Calculated properties

Palladium at the ruthenium position in RuO$_{2}$ (space group P4$_{2}$/mnm, No. 136) (1-in-8 replacement) was studied in DFT-PBEsol, where its density of states within about 0.4 eV of the Fermi energy equals 0.581 states/eV per atom.
La2Mn3ZnGe4 (space group P-4m2) was studied in DFT (LDA), where its density of states within about 0.4 eV of the Fermi energy equals 0.623 states/eV per atom, its spin polarization near the Fermi level equals -24.35 % and its highest spin moment of any atom equals 3.556 Bohr magnetons.
Mercury at the indium position (site 3 of 3) in In$_{4}$AuBa$_{2}$Ge$_{3}$ (space group P$\bar{4}$m2, No. 115) (12.5% Hg doping) was studied in DFT-PBEsol, where its density of states within about 0.4 eV of the Fermi energy equals 0.399 states/eV per atom.
Within HSE12s, Ta3Nb4N7 (space group Amm2) is found to have a density of states within about 0.4 eV of the Fermi energy of 0.034 states/eV per atom.
Titanium at the zirconium position in Fe$_{2}$Zr (space group I4$_{1}$/amd, No. 141) (-1.5% biaxial strain in the (001) plane, 1/8 doping) was studied in DFT-r2SCAN (remark: doubtful), where its density of states within about 0.4 eV of the Fermi energy equals 0.604 states/eV per atom, its spin polarization near the Fermi level equals -10.60 %, its net spin magnetic moment per cell equals 26.09 Bohr magnetons and its highest spin moment of any atom equals 2.221 Bohr magnetons.
Within DFT-PBEsol, a neutral Ti vacancy in Ti2NbAl9 (space group I4/mmm) (48-atom cell) is found to have a density of states within about 0.4 eV of the Fermi energy of 0.359 states/eV per atom.
A neutral vacant copper site in cubic spinel Rh$_{2}$CuO$_{4}$ (supercell size: 28 atoms) was studied in r2SCAN+D3(BJ), where its density of states within about 0.4 eV of the Fermi energy equals 0.675 states/eV per atom, its spin polarization near the Fermi level equals -48.06 %, its net spin magnetic moment per cell equals 4.932 Bohr magnetons and its highest spin moment of any atom equals 0.424 Bohr magnetons.
A neutral Mo-on-Co antisite in TaMoRh3Co3 (space group P-6m2) (24-atom cell) was studied in DFT-PBEsol, where its density of states within about 0.4 eV of the Fermi energy equals 0.941 states/eV per atom, its net spin magnetic moment per cell equals 0.000 Bohr magnetons and its highest spin moment of any atom equals 0.000 Bohr magnetons.
Within DFT-HSE06, a neutral palladium antisite on the tellurium site (site 2 of 2) in PdIrLa$_{4}$Te$_{2}$ (space group P2/m, No. 10) (supercell size: 32 atoms) is found to have a density of states within about 0.4 eV of the Fermi energy of 0.507 states/eV per atom.
A neutral argon interstitial in Au$_{2}$RhY (space group P4/mmm, No. 123) (supercell size: 32 atoms) was studied in DFT-HSE06, where its density of states within about 0.4 eV of the Fermi energy equals 0.264 states/eV per atom.
Ag$_{2}$Au$_{5}$ (space group C2/c, No. 15) was studied in rev-vdW-DF2, where its density of states within about 0.4 eV of the Fermi energy equals 0.282 states/eV per atom.
Zinc at the indium position in Sn$_{2}$InMg$_{9}$ (space group P4/mmm, No. 123) (1-in-4 replacement) was studied in DFT-r2SCAN, where its density of states within about 0.4 eV of the Fermi energy equals 0.358 states/eV per atom.
Cr$_{2}$La$_{3}$N$_{6}$ (space group I4/mmm, No. 139) was studied in PBEsol+SOC, where its density of states within about 0.4 eV of the Fermi energy equals 0.626 states/eV per atom and its largest orbital moment magnitude on any atom equals 0.001 Bohr magnetons.
Ge$_{5}$SiC (space group Imm2, No. 44) was studied in GFN1-xTB (tight binding), where its density of states within about 0.4 eV of the Fermi energy equals 0.110 states/eV per atom.
Within OFR2, Cu$_{3}$Pd$_{8}$ (space group C2/m, No. 12) is found to have a density of states within about 0.4 eV of the Fermi energy of 1.256 states/eV per atom.
Tin at the silicon position in B20 NiSi (space group P2$_{1}$3, No. 198) (12.5% Sn doping) was studied in DFT-HSE06, where its density of states within about 0.4 eV of the Fermi energy equals 0.263 states/eV per atom.
Within DFT-PBEsol, Fe2P-type Pd$_{2}$Ge is found to have a density of states within about 0.4 eV of the Fermi energy of 0.249 states/eV per atom.
Cu substituting for Pd (13-fold site) in Pd3B (space group Pnma) (1 in 24) was studied in r2SCAN+SOC, where its density of states within about 0.4 eV of the Fermi energy equals 0.358 states/eV per atom.
GaCo$_{5}$C$_{2}$ (space group Immm, No. 71) was studied in DFT-PBEsol (remark: not the ground state), where its density of states within about 0.4 eV of the Fermi energy equals 0.875 states/eV per atom, its spin polarization near the Fermi level equals -11.07 %, its shear modulus (VRH average) equals 105.2 GPa, its polycrystalline Young's modulus (Hill) equals 277.7 GPa, its highest spin moment of any atom equals 0.702 Bohr magnetons and its Poisson's ratio (Hill) equals 0.320.
Within DFT-HSE06, MgCa$_{3}$Ba$_{4}$ (space group P4/mmm, No. 123) is found to have a density of states within about 0.4 eV of the Fermi energy of 1.119 states/eV per atom.
Copper at the cobalt position (site 2 of 3) in Co$_{3}$FeY$_{2}$Si$_{4}$ (space group P$\bar{4}$m2, No. 115) (1-in-12 replacement) was studied in DFT-HSE06, where its density of states within about 0.4 eV of the Fermi energy equals 0.289 states/eV per atom.
Lithium at the magnesium position (9-fold site) in ScLa$_{3}$Mg$_{4}$ (space group P4/mmm, No. 123) (25% Li doping) was studied in DFT-HSE06, where its density of states within about 0.4 eV of the Fermi energy equals 0.786 states/eV per atom.
AlCr$_{4}$W (space group F$\bar{4}$3m, No. 216) was studied in DFT (LDA), where its density of states within about 0.4 eV of the Fermi energy equals 0.698 states/eV per atom.
Within DFT-HSE06, Ni$_{3}$MnTe$_{3}$Se (space group R3m, No. 160) is found to have a density of states within about 0.4 eV of the Fermi energy of 0.423 states/eV per atom.
Within r2SCAN+rVV10, a neutral vacant vanadium site in Mn$_{4}$MoV (space group F$\bar{4}$3m, No. 216) (supercell size: 24 atoms) is found to have a density of states within about 0.4 eV of the Fermi energy of 1.278 states/eV per atom.
Within r2SCAN+SOC, a neutral selenium antisite on the tantalum site (site 2 of 2) in W$_{2}$Ta$_{2}$SSe$_{7}$ (space group P3m1, No. 156) (supercell size: 36 atoms) is found to have a density of states within about 0.4 eV of the Fermi energy of 0.232 states/eV per atom.
U2Fe2Sn (space group P4/mbm) was studied in HISS (remark: doubtful: the average over energy may be far from the value at the Fermi level itself, and can even change the other way), where its density of states within about 0.4 eV of the Fermi energy equals 0.496 states/eV per atom.
Within DFT-PBEsol, Ga$_{2}$Sc$_{6}$O (space group Fm$\bar{3}$m, No. 225) is found to have a density of states within about 0.4 eV of the Fermi energy of 0.963 states/eV per atom.
Within DFT-r2SCAN, titanium at the hafnium position (site 3 of 5) in ZrHf$_{5}$C$_{3}$N$_{3}$ (space group P3m1, No. 156) (1-in-15 replacement) is found to have a density of states within about 0.4 eV of the Fermi energy of 0.213 states/eV per atom.
Within DFT-PBEsol, AgRb$_{2}$Br$_{3}$Cl (space group Amm2, No. 38) is found to have a density of states within about 0.4 eV of the Fermi energy of 0.325 states/eV per atom.
Magnesium at the aluminum position in AlTa$_{3}$C$_{2}$ (space group P6$_{3}$/mmc, No. 194) (1-in-8 replacement) was studied in r2SCAN+SOC, where its density of states within about 0.4 eV of the Fermi energy equals 0.240 states/eV per atom.
A neutral boron interstitial in Nb$_{5}$B$_{2}$As (space group Fmmm, No. 69) (supercell size: 32 atoms) was studied in DFT-r2SCAN, where its density of states within about 0.4 eV of the Fermi energy equals 0.327 states/eV per atom.